Simulation summary

HSE06 on r2SCAN geometries run on amorphous Ga-Zn oxide (Ga:Zn = 1:1), O atom (bonded to 2 Ga and 2 Zn; to 2 Ga and 1 Zn without the defect; 2.93 Å from the defect) at interstitial H (charge -1; as a hydroxyl; nearest metals Zn at 2.4 Å, Ga at 2.5 Å, Ga at 2.6 Å, Zn at 2.7 Å and Ga at 3.0 Å) (remark: such values missed their lab check; a learned potential made the glass; metals trap two of the electrons; includes a lasting rearrangement of the glass) finished: ¹⁷O C_Q = 2.62 MHz
r2SCAN+rVV10//rev-vdW-DF2 run on CHCC on the (100) surface of iridium (remark: the same calculation in rev-vdW-DF2 missed its lab check) finished: ΔEf [CH4(g)/H2(g) reference] = 4.00 eV
r2SCAN+rVV10//rev-vdW-DF2 run on the reaction 6 Al(CH3)3(g) + ZrI4(g) → ZrAl2(s) + 4 Al(CH3)2I(g) + 10 CH3(g) (remark: this method missed its lab check, putting depositions too far uphill) finished: reaction energy from total electronic energies = 15.33 eV, free energy change of the reaction at 200 °C, 1 bar of each gas = 10.02 eV, free energy change of the reaction at 300 °C, 1 bar of each gas = 9.09 eV, free energy change of the reaction at 400 °C, 1 bar of each gas = 8.16 eV
transition-state theory with Eckart tunneling on ωB97M-V//ωB97X-D3(BJ) run on the gas-phase oxidative addition PtCl2(CO) + PH3 → PtH(PH2)Cl2(CO) (remark: this method missed its lab check on rates; in ωB97M-V at 300 °C it's limited by collisions, so only an upper bound; overstated, as the saddle lies below the reactants; may be far slower at low pressure; the pair may be trapped as a complex) finished: log₁₀ reaction probability per collision (100 °C, high-pressure limit) = 0.0, log₁₀ reaction probability per collision (200 °C, high-pressure limit) = 0.0, log₁₀ reaction probability per collision (300 °C, high-pressure limit) = 0.0, log₁₀ reaction probability per collision (400 °C, high-pressure limit) = 0.0
r2SCAN run on CoAl in Pm-3m, under a constant hydrostatic pressure of 4 GPa, in shear on (110) along [001], other stresses relaxed, stress and strain counted from the hydrostatic state (remark: run without spin, though a magnetic state lies lower at the highest stress) finished: separation of the cobalt–aluminum neighbours most extended by the load when sheared to 0% strain = 2.426 angstrom, separation of the cobalt–aluminum neighbours most extended by the load when sheared to 1.4% strain = 2.443 angstrom, separation of the cobalt–aluminum neighbours most extended by the load when sheared to 3.5% strain = 2.469 angstrom, separation of the cobalt–aluminum neighbours most extended by the load when sheared to 7% strain = 2.518 angstrom, separation of the cobalt–aluminum neighbours most extended by the load when sheared to 10.5% strain = 2.571 angstrom, separation of the cobalt–aluminum neighbours most extended by the load when sheared to 14% strain = 2.627 angstrom
r2SCAN+rVV10 run on Ti(0001)/w-Al0.86B0.14N(0001)/Ti(0001) junction in short circuit, 8 cation planes thick, ordered alloy with zigzag chains of the rarer cation, hcp Ti strained to fit the film, single domain, at the interface that the polarization points away from (remark: not checked against measurements; an electrode reconstructed; an interface reacted) finished: areal density of B(film)–Ti(electrode) contacts = 1.8 per nm², minimum d(B–Ti) across the interface (film B, electrode Ti) = 2.69 angstrom, average B–Ti contact length (B in the film, Ti in the electrode) = 2.69 angstrom
r2SCAN+rVV10 on rescaled rev-vdW-DF2 geometries run on H out-diffusion at the Ti(0001) surface, areal density 1.9 H atoms/nm², from the strongest binding site no more than 2.15 Å below the surface to the strongest one on it (remark: the same calculation in rev-vdW-DF2 missed its lab check; magnetic, but relaxed without spin) finished: overall activation energy (no ZPE) = 0.39 eV
r2SCAN run on indium gallium oxide (amorphous, 2 In per 1 Ga), In atom (neighbours O at 2.09, 2.16, 2.16, 2.30 and 2.33 Å; H at 1.80 Å; nearest metal Ga at 3.06 Å; 1.8 Å from the defect) at an O vacancy holding one H (charge -1; as H on metal; the missing O was bonded to 2 In and 2 Ga; nearest metals In at 1.9 Å, Ga at 2.1 Å, In at 2.2 Å, Ga at 2.3 Å and Ga at 3.4 Å) (remark: such values missed their lab check, which had only other elements; a learned potential made the glass; it may ionize in a larger cell; metals trap two of the electrons, and in HSE06 such forms are almost never as stable as charge +1; includes a lasting rearrangement of the glass) finished: ¹¹⁵In quadrupole coupling C_Q (eQV_zz/h) = -279 MHz, asymmetry parameter of the nuclear quadrupole interaction = 0.46